First-principles data

| Formula | Symmetry | System | Method | Remark | Heat of formation [eV/atom] |
|---|---|---|---|---|---|
| GaBi | P4/nmm | - | DFT-LDA | doubtful: it includes the strain energy of another functional's geometry | 0.07 |
| Cd₃Zn₂Se₄Te | Cm | - | SCAN | doubtful: it includes the strain energy of another functional's geometry | -0.65 |
| TiTaO₄ | Pmma | - | GGA-PBE | doubtful: it includes the strain energy of another functional's geometry | -2.82 |
| TaSTe | R3m | - | PBE+D3(BJ) | - | -0.72 |
| InSbTe₃ | R3m | 2D sheet, layer count 1 | SevenNet-0 (machine-learned potential) | doubtful: it includes the strain energy of another functional's geometry | -0.23 |
| HfNbN₂ | P-6m2 | - | PET-MAD-S 1.6 (machine-learned potential) | - | -1.65 |
| Cd₄HgZnSe₃Te₃ | Cm | - | SevenNet-l3i5 (machine-learned potential) | - | -0.47 |
| Ge₂BiSbTe₅ | Cm | - | SevenNet-0 (machine-learned potential) | - | -0.13 |
| CoTa3S6 | P6322 | - | RPBE | doubtful: it includes the strain energy of another functional's geometry | -0.85 |
| In₅GaAl₃Sb₃As₆ | P31m | - | GGA-PBEsol | - | -0.17 |
| MoRu3Si4 | P-6m2 | - | AM05 | doubtful: it includes the strain energy of another functional's geometry | -0.54 |
| TiSiCSn | P3m1 | - | GGA-PBE | - | 0.65 |